| compound | space group | system | functional | lowest optical phonon frequency at Γ (imaginary shown as negative) [cm^-1] |
|---|---|---|---|---|
| CaCdZn2Te4 | P-4m2 | - | PET-OMat-S (machine-learned potential) | 24.73 |
| ZrTi3N2 | Imma | under 8 GPa pressure | DFT-HSE06 | 58.60 |
| BaCaAu2Ag2 | P-3m1 | at 8 GPa | DFT-HSE06 | 54.76 |
| CsRb2P | Fm-3m | - | HSE12s | 58.98 |
| CaScCu2Pb2 | P-3m1 | ε_biax = +1.5% in the (0001) plane | SevenNet-0 (machine-learned potential) | 46.86 |
| SrGe4Se5 | Immm | - | PET-MAD-S 1.6 (machine-learned potential) | -109.6 |
| AuAlS2 | P2/c | uniaxial ε_[001] = +2.25%, ε⊥ = 0 | DFT-r2SCAN | 47.20 |
| ScVO4 (scandium orthovanadate) | Cmcm | - | PET-MAD-S 1.6+D3(BJ) (machine-learned potential) | 134.7 |
| MoPt2Cu | P4/mmm | - | DFT-r2SCAN | 95.76 |
| AuInTe4 | C2/m | - | DFT-PBEsol | -41.34 |
| Mn2CoSn | F-43m | uniaxial strain ∥ [111]: +1.2% | MACE-MPA-0 (machine-learned potential) | 142.4 |
| VPt | P4/mmm | - | DFT-r2SCAN | 171.8 |